Computed values

[HSE06] Si-I, N on a lattice site neighboring Ge on a lattice site: net spin moment (charge +1) = 0 μB, net spin moment (charge 0) = 1 μB, net spin moment (charge -1) = 0 μB